Simulation summary

* (103)-oriented AgCuTh<sub>2</sub>N<sub>2</sub>Te<sub>2</sub> surface (space group P-4m2): r2SCAN (remark: may be polar) specific surface energy 0.80 J m⁻²
* (013)-oriented ZnSn<sub>2</sub>Sb<sub>2</sub> surface (space group Imma): r2SCAN+rVV10 specific surface energy 0.68 J m⁻²
* (100)-oriented MnFeCo<sub>2</sub> surface (space group Fm-3m): r2SCAN specific surface energy 2.60 J m⁻²
* Ta6IrAu (space group Pm-3), (211) surface: r2SCAN specific surface energy 2.80 J m⁻²
* (113)-oriented Ti<sub>3</sub>Ir<sub>8</sub>Ga surface (space group P4/mmm): r2SCAN specific surface energy 2.50 J m⁻²
* (112)-oriented Fe<sub>5</sub>PdSb<sub>4</sub> surface (space group Cm): r2SCAN specific surface energy 0.45 J m⁻²
* (20-1)-oriented W<sub>2</sub>Al<sub>4</sub>Si surface (space group P2/m): r2SCAN specific surface energy 1.95 J m⁻²
* (30-31)-oriented Fe<sub>3</sub>Ni surface (space group P6<sub>3</sub>/mmc): r2SCAN (remark: perhaps lowered by a distortion) specific surface energy 1.91 J m⁻²
* (10-12)-oriented YScVFe<sub>3</sub> surface (space group P6<sub>3</sub>mc): r2SCAN specific surface energy 1.81 J m⁻²
* (312)-oriented V<sub>2</sub>Fe<sub>4</sub>ZnSi surface (space group P4/mmm): r2SCAN specific surface energy 2.50 J m⁻²
* (100)-oriented SrCaSi surface (space group Pnma): r2SCAN specific surface energy 0.65 J m⁻²
* scandium carbodiimide (Sc<sub>2</sub>(CN<sub>2</sub>)<sub>3</sub>) (space group R-3c), (11-20) face: r2SCAN specific surface energy 0.67 J m⁻²
* Al2Ge2O7 (space group P2/m), (001) surface: r2SCAN specific surface energy 1.31 J m⁻²
* CeAgSe2 (space group I41md), (101) surface: r2SCAN (remark: perhaps lowered by a distortion) specific surface energy 0.36 J m⁻²
* ZrNb3Mn6Si2 (space group P3m1), (11-20) surface: r2SCAN specific surface energy 2.03 J m⁻²
* Y2BeAl2O7 (space group P-421m), (211) surface: r2SCAN specific surface energy 1.36 J m⁻²
* (011)-oriented NaLiLu<sub>2</sub>(NO<sub>3</sub>)<sub>8</sub> surface (space group P1): r2SCAN (remark: perhaps lowered by a distortion) specific surface energy 0.18 J m⁻²
* (011)-oriented Cr<sub>6</sub>Co<sub>3</sub>NiSi<sub>2</sub>C<sub>2</sub> surface (space group Ima2): r2SCAN specific surface energy 2.42 J m⁻²
* (113)-oriented V<sub>7</sub>Tc<sub>7</sub>Ni<sub>3</sub>Al<sub>4</sub>B<sub>14</sub> surface (space group Amm2), spin-restricted: r2SCAN specific surface energy 2.44 J m⁻²
* (001)-oriented Cs<sub>8</sub>MoAs<sub>14</sub>S<sub>4</sub> surface (space group C2): r2SCAN+rVV10 specific surface energy 0.21 J m⁻²
* (100)-oriented Mn<sub>3</sub>IrSi surface (space group P2<sub>1</sub>3): r2SCAN specific surface energy 1.79 J m⁻²
* cesium monoantimonide (CsSb) (space group P2<sub>1</sub>2<sub>1</sub>2<sub>1</sub>), (102) face: r2SCAN+rVV10 specific surface energy 0.32 J m⁻²
* CaGaBr3 (space group R-3c), (01-12) surface: r2SCAN (remark: perhaps lowered by a distortion) specific surface energy 0.17 J m⁻²
* KGaSe2 (space group I-4m2), (114) surface: r2SCAN+rVV10 specific surface energy 0.38 J m⁻²
* (100)-oriented Mn<sub>7</sub>Ir surface (space group Fm-3m): r2SCAN specific surface energy 1.97 J m⁻²
* TlAuS2 (space group P4/mbm), (100) surface: r2SCAN specific surface energy 0.18 J m⁻²
* (100)-oriented Ta<sub>3</sub>Te surface (space group Cmcm): r2SCAN specific surface energy 0.03 J m⁻²
* NiIrSbO6 (space group P42nm), (110) surface: r2SCAN+U specific surface energy 1.35 J m⁻²
* (101)-oriented CuZr<sub>2</sub>N<sub>3</sub> surface (space group Immm): r2SCAN specific surface energy 1.21 J m⁻²
* Ti2MoFe6 (space group I41/amd), (100) surface: r2SCAN specific surface energy 2.63 J m⁻²
* (100)-oriented RbBC<sub>8</sub> surface (space group Ama2): r2SCAN+rVV10 specific surface energy 0.36 J m⁻²
* (100)-oriented LuCo surface (space group I4<sub>1</sub>/amd): r2SCAN specific surface energy 1.52 J m⁻²